Relaxed structures from a DFT study of P on Si's site at the Si core of the Frank partial of vacancy type in SiC (P63mc)

They can include metastable forms and reference structures, such as a clean host or a free molecule. Learned potentials proposed many of the starting structures, and made any amorphous part.

The defect in the dipole's cell (C360PSi359, charge +1), relaxed in r2SCAN:
720
Lattice="15.9459 -19.0004 0.0069 16.0182 19.0004 0.1043 0 0 12.3107" pbc="T T T"
C 14.196 -6.489 0.037
Si 15.982 -5.93 0.045
Si 24.798 -8.042 0.071
C 24.8 -6.168 0.075
Si 26.524 -5.274 0.083
C 16.032 -4.058 0.062
C 10.71 -3.708 0.05
Si 17.794 -3.438 0.056
Si 12.549 -3.336 0.071
Si 22.995 -3.316 0.087
C 26.497 -3.34 0.09
Si 28.164 -2.34 0.106
C 12.693 -1.511 0.135
C 23.166 -1.402 0.121
Si 16.131 -0.936 0.082
Si 29.969 0.355 0.11
C 16.125 0.93 0.083
Si 14.387 1.55 0.136
C 8.988 2.863 0.107
C 24.666 3.07 0.141
Si 26.552 3.314 0.117
C 14.293 3.41 0.113
Si 10.732 3.744 0.128
Si 16.027 4.059 0.087
C 26.587 5.232 0.109
C 10.688 5.604 0.097
Si 7.117 5.746 0.06
C 16.009 5.931 0.081
Si 23.072 6.33 0.102
Si 12.456 6.374 0.092
C 7.126 7.654 0.061
C 12.468 8.253 0.083
Si 10.659 8.68 0.08
C 10.662 10.563 0.073
Si 14.174 11.551 0.078
Si 10.981 -0.87 0.198
C 28.067 -0.273 0.161
C 11.045 0.918 0.253
Si 24.582 1.259 0.339
Si 9.224 1.022 0.376
Si 6.355 0.231 1.226
C 7.999 -3.32 1.407
Si 4.458 -2.305 1.437
C 4.492 -0.357 1.367
P 22.15 1.517 1.447
C 16.782 -16.753 1.51
C 18.617 -14.2 1.532
C 13.229 -14.041 1.54
Si 15.031 -13.488 1.538
C 9.725 -11.107 1.538
Si 13.284 -10.825 1.549
C 7.944 -8.389 1.514
Si 11.513 -8.148 1.545
C 6.165 -5.675 1.486
Si 7.97 -5.224 1.469
C 2.628 -2.901 1.476
Si 0.791 0.324 1.482
C 6.349 2.285 1.481
Si 2.665 2.878 1.491
Si 20.406 -13.518 1.551
C 15.039 -11.571 1.551
C 20.401 -11.587 1.573
Si 18.607 -10.996 1.562
C 18.598 -9.095 1.574
C 13.264 -8.933 1.556
C 23.924 -8.746 1.605
Si 16.829 -8.457 1.57
Si 22.118 -8.305 1.59
C 16.844 -6.566 1.582
C 22.118 -6.434 1.595
C 11.519 -6.267 1.554
Si 18.61 -5.937 1.587
Si 13.339 -5.832 1.577
Si 23.866 -5.711 1.612
C 18.648 -4.061 1.594
C 13.399 -3.983 1.606
C 23.846 -3.885 1.623
Si 15.182 -3.418 1.604
Si 20.396 -3.406 1.593
Si 9.818 -3.012 1.593
Si 25.504 -2.982 1.627
C 29.111 -2.935 1.639
C 15.279 -1.553 1.626
C 20.492 -1.54 1.577
Si 18.726 -0.938 1.589
C 30.893 -0.307 1.634
C 18.686 0.928 1.557
Si 16.947 1.564 1.612
Si 29.19 3.025 1.643
Si 8.038 3.306 1.622
C 22.081 3.313 1.575
C 16.892 3.44 1.622
Si 18.631 4.065 1.6
C 8.028 5.217 1.61
C 13.371 5.841 1.632
C 18.638 5.935 1.609
Si 9.776 6.096 1.63
Si 15.123 6.537 1.621
Si 20.41 6.511 1.609
C 9.796 7.981 1.62
Si 7.981 8.373 1.603
C 15.123 8.423 1.617
C 20.417 8.39 1.614
Si 23.992 8.724 1.631
Si 13.328 8.94 1.621
Si 18.653 9.08 1.611
C 13.319 10.84 1.617
C 18.642 10.976 1.608
Si 11.511 11.295 1.614
Si 22.202 11.417 1.608
Si 16.858 11.634 1.612
C 11.497 13.212 1.616
C 16.842 13.556 1.61
Si 13.219 14.084 1.621
Si 18.639 14.174 1.597
Si 14.975 16.753 1.616
Si 24.231 -1.114 1.69
Si 13.55 -0.916 1.668
Si 27.194 0.527 1.725
C 13.569 0.926 1.691
C 27.361 2.515 1.661
C 11.678 3.321 1.675
Si 23.879 3.789 1.676
Si 13.407 3.99 1.652
C 23.921 5.629 1.651
Si 25.748 5.997 1.65
C 9.952 -1.18 1.769
Si 11.828 1.506 1.764
C 25.242 0.465 1.86
C 8.766 -0.071 2.026
C 7.286 -0.564 2.603
Si 7.182 -2.511 2.903
Si 3.566 0.306 2.944
C 8.833 -5.951 3.025
Si 5.313 -4.946 3.02
C 5.347 -3.002 2.983
C 1.718 -0.325 3.003
C 21.259 0.936 2.955
C 3.586 2.238 3.019
Si 5.404 2.908 3.031
C 14.038 -16.693 3.074
Si 15.874 -16.097 3.057
C 15.911 -14.173 3.073
Si 17.713 -13.555 3.075
Si 12.381 -13.298 3.081
C 17.716 -11.636 3.096
C 12.381 -11.386 3.086
Si 15.942 -10.969 3.093
Si 21.264 -10.885 3.119
Si 10.635 -10.571 3.079
C 15.935 -9.074 3.105
C 21.252 -8.995 3.124
C 10.599 -8.681 3.078
Si 14.178 -8.367 3.1
Si 19.473 -8.434 3.117
Si 24.798 -8.042 3.148
Si 8.846 -7.849 3.051
C 14.196 -6.489 3.114
C 19.481 -6.544 3.126
Si 15.981 -5.93 3.123
Si 21.236 -5.866 3.133
Si 10.661 -5.572 3.091
C 16.031 -4.059 3.14
C 21.254 -3.995 3.135
C 10.71 -3.708 3.128
Si 17.793 -3.438 3.134
Si 12.549 -3.336 3.149
C 17.874 -1.563 3.133
Si 21.359 -0.92 3.104
Si 19.508 1.562 3.079
C 19.483 3.425 3.133
Si 21.233 3.99 3.135
C 5.382 4.872 3.081
Si 7.117 5.746 3.138
C 21.275 5.844 3.142
C 7.126 7.654 3.139
C 21.304 10.846 3.147
Si 19.538 11.588 3.146
C 19.529 13.507 3.136
C 15.904 16.117 3.149
Si 17.729 16.751 3.123
C 24.8 -6.168 3.151
Si 26.523 -5.273 3.161
Si 22.992 -3.317 3.166
C 26.495 -3.34 3.167
Si 28.16 -2.339 3.184
C 12.693 -1.511 3.213
C 23.156 -1.412 3.198
Si 16.131 -0.935 3.161
C 28.051 -0.273 3.238
Si 29.963 0.356 3.187
C 16.124 0.93 3.163
Si 14.386 1.55 3.215
C 8.988 2.863 3.184
C 24.694 3.089 3.223
Si 26.545 3.323 3.2
C 14.292 3.41 3.191
Si 10.732 3.744 3.206
Si 16.027 4.059 3.166
C 26.598 5.242 3.188
C 10.688 5.604 3.175
C 16.009 5.931 3.159
Si 23.072 6.328 3.183
Si 12.456 6.374 3.17
Si 17.766 6.575 3.15
C 23.075 8.2 3.169
C 12.468 8.253 3.161
C 17.768 8.465 3.15
Si 10.659 8.68 3.158
Si 21.32 8.958 3.154
Si 15.99 9.079 3.154
C 10.662 10.563 3.151
C 15.974 10.982 3.152
Si 14.174 11.551 3.155
C 14.148 13.493 3.158
Si 15.93 14.187 3.15
Si 10.981 -0.87 3.276
C 11.045 0.918 3.331
Si 9.224 1.022 3.454
Si 24.469 1.274 3.469
Si 6.355 0.231 4.303
C 4.492 -0.357 4.445
Si 7.97 -5.224 4.546
C 7.999 -3.32 4.485
Si 4.458 -2.305 4.515
Si 22.169 1.521 4.476
C 16.781 -16.753 4.587
C 18.616 -14.2 4.61
C 13.231 -14.039 4.618
Si 15.032 -13.487 4.616
Si 20.406 -13.518 4.628
C 15.04 -11.57 4.629
C 9.729 -11.1 4.616
Si 18.607 -10.996 4.64
Si 13.285 -10.822 4.627
C 13.265 -8.931 4.634
Si 16.829 -8.456 4.648
C 7.944 -8.388 4.591
Si 11.513 -8.148 4.622
C 11.519 -6.266 4.631
C 6.165 -5.674 4.564
C 2.628 -2.901 4.554
C 20.494 -1.533 4.65
Si 0.79 0.324 4.559
C 18.695 0.929 4.634
C 6.349 2.285 4.558
Si 2.665 2.878 4.569
C 20.4 -11.587 4.651
C 18.598 -9.095 4.651
C 23.924 -8.746 4.683
Si 22.118 -8.306 4.668
C 16.844 -6.566 4.66
C 22.118 -6.435 4.673
Si 18.61 -5.936 4.665
Si 13.339 -5.832 4.654
Si 23.866 -5.712 4.69
C 18.648 -4.06 4.672
C 13.399 -3.983 4.684
C 23.845 -3.888 4.701
Si 15.183 -3.418 4.682
Si 20.397 -3.402 4.669
Si 9.819 -3.012 4.67
Si 25.501 -2.98 4.704
C 29.11 -2.934 4.715
C 15.28 -1.553 4.704
Si 13.551 -0.916 4.747
Si 18.729 -0.937 4.666
C 30.89 -0.307 4.71
Si 16.953 1.564 4.69
C 27.363 2.519 4.739
Si 29.189 3.027 4.722
Si 8.038 3.306 4.7
C 16.893 3.439 4.7
C 22.09 3.361 4.654
Si 23.877 3.804 4.746
Si 13.408 3.99 4.731
Si 18.632 4.061 4.682
C 8.028 5.217 4.688
C 23.931 5.646 4.731
C 13.371 5.841 4.71
C 18.639 5.933 4.686
Si 25.754 6.005 4.727
Si 9.776 6.096 4.708
Si 15.123 6.537 4.699
Si 20.412 6.509 4.688
C 9.796 7.981 4.698
Si 7.981 8.373 4.681
C 15.123 8.423 4.694
C 20.418 8.389 4.69
Si 23.994 8.725 4.708
Si 13.328 8.94 4.698
Si 18.654 9.079 4.689
C 13.319 10.84 4.694
C 18.642 10.976 4.686
Si 11.511 11.296 4.691
Si 22.202 11.417 4.686
Si 16.858 11.634 4.69
C 11.496 13.212 4.693
C 16.842 13.556 4.687
Si 13.219 14.085 4.698
Si 18.639 14.174 4.675
Si 14.973 16.753 4.693
C 9.952 -1.18 4.847
Si 24.233 -1.107 4.769
Si 27.187 0.531 4.808
C 13.57 0.926 4.77
Si 11.829 1.506 4.843
C 11.679 3.321 4.753
C 25.257 0.461 4.947
C 8.766 -0.071 5.104
C 7.286 -0.564 5.681
Si 7.182 -2.511 5.98
Si 3.566 0.306 6.021
Si 15.875 -16.097 6.135
Si 8.847 -7.849 6.129
C 8.833 -5.951 6.103
Si 5.313 -4.946 6.097
C 5.347 -3.002 6.061
C 1.717 -0.325 6.08
C 21.274 0.917 6.05
C 3.585 2.238 6.096
Si 5.404 2.908 6.109
C 14.04 -16.692 6.152
C 15.912 -14.172 6.151
Si 17.713 -13.555 6.153
Si 12.382 -13.297 6.159
C 17.716 -11.636 6.174
C 12.382 -11.385 6.164
Si 15.942 -10.969 6.171
Si 21.264 -10.885 6.197
Si 10.637 -10.568 6.157
C 15.935 -9.073 6.182
C 21.252 -8.994 6.202
C 10.6 -8.678 6.157
Si 14.178 -8.366 6.178
Si 19.473 -8.434 6.194
Si 24.798 -8.042 6.226
C 14.196 -6.488 6.192
C 19.481 -6.544 6.203
C 24.8 -6.168 6.23
Si 15.982 -5.93 6.2
Si 21.235 -5.864 6.21
Si 10.661 -5.572 6.169
Si 26.523 -5.272 6.238
C 16.033 -4.058 6.217
C 21.254 -3.994 6.212
C 10.71 -3.708 6.206
Si 17.795 -3.437 6.212
Si 12.55 -3.336 6.227
Si 22.992 -3.317 6.243
C 26.495 -3.339 6.244
C 17.877 -1.562 6.211
Si 16.134 -0.935 6.239
Si 21.362 -0.914 6.185
C 16.128 0.93 6.241
Si 19.536 1.555 6.157
C 19.491 3.424 6.21
Si 21.244 3.994 6.201
Si 16.028 4.058 6.244
C 5.382 4.872 6.159
Si 7.117 5.746 6.216
C 16.01 5.931 6.237
C 21.275 5.852 6.224
Si 12.456 6.374 6.248
Si 17.767 6.574 6.228
C 7.126 7.654 6.217
C 23.076 8.204 6.248
C 12.468 8.253 6.239
C 17.768 8.465 6.228
Si 10.659 8.68 6.236
Si 21.321 8.958 6.232
Si 15.99 9.079 6.232
C 10.662 10.563 6.229
C 21.303 10.847 6.225
C 15.974 10.982 6.229
Si 14.174 11.551 6.233
Si 19.538 11.588 6.223
C 14.148 13.493 6.235
C 19.529 13.508 6.214
Si 15.93 14.187 6.227
C 15.904 16.117 6.226
Si 17.729 16.751 6.2
Si 28.161 -2.337 6.261
C 12.694 -1.511 6.291
C 23.159 -1.417 6.276
C 28.06 -0.271 6.315
Si 29.963 0.356 6.264
Si 14.39 1.55 6.293
C 8.988 2.863 6.262
C 24.695 3.092 6.299
Si 26.545 3.325 6.274
C 14.293 3.41 6.269
Si 10.732 3.744 6.283
C 26.6 5.245 6.265
C 10.688 5.604 6.253
Si 23.073 6.333 6.259
Si 10.981 -0.87 6.354
C 11.046 0.918 6.409
Si 9.225 1.022 6.532
Si 24.483 1.274 6.549
Si 6.355 0.231 7.381
C 4.492 -0.357 7.522
C 6.165 -5.674 7.642
Si 7.97 -5.224 7.624
C 7.999 -3.32 7.563
C 2.628 -2.901 7.631
Si 4.458 -2.305 7.592
Si 0.791 0.324 7.636
Si 22.171 1.516 7.553
C 6.349 2.285 7.636
Si 2.665 2.879 7.646
C 16.782 -16.752 7.665
C 18.617 -14.199 7.688
C 13.232 -14.038 7.696
Si 15.032 -13.487 7.694
Si 20.406 -13.518 7.706
C 15.041 -11.569 7.707
C 20.4 -11.587 7.728
C 9.73 -11.099 7.694
Si 18.607 -10.995 7.718
Si 13.286 -10.822 7.704
C 18.598 -9.094 7.729
C 13.265 -8.931 7.712
Si 16.829 -8.456 7.725
C 7.944 -8.387 7.669
Si 22.117 -8.304 7.746
Si 11.513 -8.147 7.7
C 16.845 -6.566 7.738
C 11.519 -6.266 7.709
Si 18.61 -5.936 7.742
Si 13.339 -5.832 7.732
Si 20.398 -3.402 7.748
Si 9.818 -3.012 7.748
C 20.497 -1.538 7.732
Si 18.734 -0.935 7.745
C 18.702 0.93 7.713
C 22.09 3.36 7.731
C 23.924 -8.746 7.761
C 22.117 -6.433 7.751
Si 23.866 -5.711 7.767
C 18.649 -4.06 7.75
C 13.4 -3.983 7.762
C 23.846 -3.888 7.779
Si 15.183 -3.418 7.76
Si 25.502 -2.98 7.781
C 29.112 -2.935 7.792
C 15.282 -1.553 7.782
Si 24.236 -1.107 7.842
Si 13.552 -0.916 7.824
C 30.895 -0.307 7.787
C 13.572 0.926 7.848
Si 16.96 1.564 7.768
C 27.366 2.52 7.816
Si 29.191 3.027 7.798
Si 8.038 3.306 7.777
C 11.679 3.321 7.831
C 16.895 3.439 7.778
Si 23.875 3.803 7.817
Si 13.408 3.99 7.808
Si 18.637 4.059 7.755
C 8.028 5.217 7.765
C 23.932 5.646 7.809
C 13.371 5.841 7.788
C 18.64 5.933 7.764
Si 25.754 6.005 7.802
Si 9.776 6.096 7.786
Si 15.123 6.537 7.777
Si 20.412 6.512 7.764
C 9.796 7.981 7.775
Si 7.981 8.374 7.758
C 15.123 8.423 7.772
C 20.417 8.392 7.769
Si 23.994 8.726 7.786
Si 13.328 8.94 7.776
Si 18.654 9.08 7.767
C 13.319 10.84 7.772
C 18.642 10.977 7.764
Si 11.511 11.296 7.769
Si 22.202 11.417 7.763
Si 16.858 11.634 7.767
C 11.497 13.213 7.77
C 16.841 13.556 7.765
Si 13.219 14.085 7.775
Si 18.639 14.175 7.752
Si 14.975 16.753 7.77
C 9.951 -1.18 7.924
Si 27.197 0.529 7.883
Si 11.83 1.506 7.921
C 25.27 0.457 8.027
C 8.766 -0.071 8.182
C 7.285 -0.564 8.758
C 5.347 -3.002 9.139
Si 7.182 -2.511 9.058
Si 3.566 0.306 9.099
C 21.281 0.92 9.15
C 14.041 -16.692 9.229
Si 15.876 -16.097 9.212
C 15.912 -14.172 9.229
Si 17.713 -13.555 9.231
Si 12.382 -13.298 9.235
C 12.381 -11.386 9.241
Si 15.942 -10.968 9.249
Si 10.637 -10.568 9.234
C 10.599 -8.679 9.235
Si 8.847 -7.849 9.207
C 8.833 -5.951 9.181
Si 10.661 -5.572 9.247
Si 5.313 -4.946 9.175
C 1.718 -0.324 9.158
Si 19.542 1.556 9.237
C 3.586 2.238 9.174
Si 5.404 2.908 9.187
C 5.382 4.872 9.236
C 17.716 -11.636 9.252
Si 21.264 -10.884 9.275
C 15.935 -9.073 9.261
C 21.252 -8.994 9.28
Si 14.178 -8.367 9.256
Si 19.473 -8.433 9.272
Si 24.798 -8.042 9.304
C 14.196 -6.488 9.27
C 19.482 -6.543 9.281
C 24.8 -6.168 9.308
Si 15.982 -5.929 9.278
Si 21.235 -5.863 9.288
Si 26.523 -5.272 9.315
C 16.033 -4.058 9.295
C 21.255 -3.991 9.293
C 10.71 -3.708 9.284
Si 17.796 -3.436 9.289
Si 12.55 -3.336 9.304
Si 22.994 -3.316 9.319
C 26.497 -3.339 9.321
Si 28.165 -2.339 9.338
C 17.88 -1.561 9.29
Si 16.135 -0.935 9.317
Si 21.365 -0.912 9.264
Si 29.97 0.355 9.341
C 16.133 0.93 9.319
C 8.988 2.863 9.34
Si 26.548 3.324 9.349
C 14.294 3.41 9.347
C 19.491 3.424 9.288
Si 21.242 3.994 9.272
Si 16.029 4.058 9.32
C 26.599 5.244 9.342
C 10.688 5.604 9.33
Si 7.117 5.746 9.293
C 16.01 5.93 9.314
C 21.275 5.851 9.302
Si 23.072 6.333 9.334
Si 12.456 6.374 9.325
Si 17.768 6.574 9.304
C 7.126 7.655 9.294
C 23.076 8.204 9.325
C 12.468 8.253 9.316
C 17.769 8.464 9.306
Si 10.659 8.68 9.313
Si 21.321 8.958 9.31
Si 15.99 9.079 9.31
C 10.662 10.563 9.306
C 21.303 10.847 9.303
C 15.974 10.981 9.307
Si 14.174 11.551 9.311
Si 19.538 11.588 9.301
C 14.148 13.493 9.313
C 19.529 13.508 9.292
Si 15.93 14.187 9.305
C 15.904 16.117 9.304
Si 17.729 16.751 9.278
C 12.693 -1.511 9.368
C 23.163 -1.413 9.353
Si 10.981 -0.87 9.431
C 28.073 -0.273 9.389
Si 14.392 1.55 9.371
C 24.694 3.091 9.376
Si 10.732 3.744 9.361
C 11.045 0.918 9.486
Si 9.224 1.022 9.609
Si 24.499 1.271 9.614
Si 6.355 0.231 10.458
C 7.999 -3.32 10.64
C 4.492 -0.357 10.6
Si 22.184 1.522 10.643
C 16.782 -16.753 10.743
C 7.944 -8.388 10.747
C 6.165 -5.674 10.72
Si 7.97 -5.224 10.702
C 2.628 -2.901 10.709
Si 4.458 -2.305 10.67
Si 0.792 0.324 10.715
C 6.349 2.285 10.714
Si 2.665 2.879 10.724
C 18.617 -14.199 10.766
C 13.23 -14.04 10.773
Si 15.032 -13.487 10.771
Si 20.406 -13.518 10.784
C 15.04 -11.57 10.785
C 20.401 -11.587 10.806
C 9.729 -11.102 10.771
Si 18.607 -10.995 10.796
Si 13.284 -10.824 10.782
C 18.598 -9.094 10.807
C 13.264 -8.933 10.791
C 23.924 -8.746 10.839
Si 16.83 -8.456 10.803
Si 22.118 -8.305 10.823
Si 11.513 -8.148 10.778
C 16.845 -6.565 10.816
C 22.118 -6.434 10.828
C 11.519 -6.267 10.787
Si 18.611 -5.935 10.82
Si 13.339 -5.832 10.81
Si 23.866 -5.711 10.845
C 18.651 -4.058 10.828
C 13.399 -3.983 10.839
Si 15.183 -3.418 10.837
Si 20.4 -3.398 10.828
Si 9.818 -3.012 10.826
C 20.501 -1.526 10.817
Si 18.733 -0.935 10.825
C 18.71 0.93 10.797
Si 16.961 1.564 10.847
C 22.086 3.362 10.808
Si 18.635 4.06 10.83
C 8.028 5.218 10.843
C 18.64 5.933 10.842
Si 20.412 6.509 10.842
Si 7.981 8.373 10.836
C 15.123 8.423 10.849
C 20.418 8.389 10.848
Si 18.654 9.079 10.845
C 13.319 10.84 10.849
C 18.642 10.976 10.841
Si 11.511 11.296 10.846
Si 22.202 11.417 10.841
Si 16.858 11.634 10.845
C 11.497 13.213 10.848
C 16.842 13.556 10.843
Si 18.639 14.175 10.83
Si 14.976 16.753 10.849
C 23.846 -3.887 10.857
Si 25.505 -2.985 10.86
C 29.112 -2.935 10.871
C 15.28 -1.553 10.859
Si 24.24 -1.114 10.916
Si 13.551 -0.916 10.901
C 30.895 -0.307 10.866
C 13.57 0.926 10.923
C 27.367 2.516 10.893
Si 29.193 3.027 10.876
Si 8.038 3.306 10.855
C 11.679 3.321 10.908
C 16.895 3.439 10.856
Si 23.868 3.805 10.887
Si 13.408 3.99 10.885
C 23.93 5.645 10.885
C 13.371 5.841 10.865
Si 25.751 6.003 10.877
Si 9.776 6.096 10.863
Si 15.123 6.537 10.854
C 9.796 7.981 10.853
Si 23.993 8.725 10.863
Si 13.328 8.94 10.853
Si 13.22 14.084 10.853
C 9.951 -1.18 11.002
Si 27.219 0.522 10.952
Si 11.829 1.506 10.997
C 25.295 0.445 11.085
C 8.766 -0.071 11.259
C 7.285 -0.564 11.836
Si 7.182 -2.511 12.136
C 5.347 -3.002 12.216
C 1.718 -0.325 12.236
Si 3.566 0.306 12.177
C 14.04 -16.693 12.307
Si 15.876 -16.097 12.29
C 15.912 -14.173 12.306
Si 17.713 -13.555 12.309
Si 12.379 -13.304 12.314
C 17.716 -11.636 12.329
C 12.377 -11.391 12.319
Si 15.942 -10.969 12.326
Si 10.634 -10.571 12.312
C 15.935 -9.073 12.338
C 10.599 -8.681 12.313
Si 14.178 -8.367 12.333
Si 19.473 -8.434 12.35
Si 8.846 -7.849 12.285
C 8.832 -5.952 12.259
Si 10.661 -5.572 12.325
Si 5.313 -4.946 12.253
C 21.294 0.943 12.281
Si 19.525 1.563 12.327
C 3.586 2.238 12.252
Si 5.404 2.908 12.264
Si 21.235 3.992 12.342
C 5.382 4.872 12.314
Si 21.264 -10.885 12.352
C 21.252 -8.994 12.357
C 19.482 -6.543 12.359
Si 21.236 -5.865 12.365
C 21.256 -3.993 12.369
C 17.875 -1.563 12.366
Si 21.367 -0.917 12.354
C 19.487 3.426 12.369
C 21.276 5.844 12.385
Si 17.766 6.575 12.382
C 23.075 8.2 12.403
C 17.768 8.465 12.383
Si 21.32 8.958 12.388
Si 15.99 9.079 12.387
C 21.304 10.846 12.381
C 15.974 10.982 12.385
Si 19.538 11.588 12.379
C 14.148 13.493 12.391
C 19.529 13.507 12.369
Si 15.93 14.187 12.383
C 15.904 16.117 12.382
Si 17.729 16.751 12.356
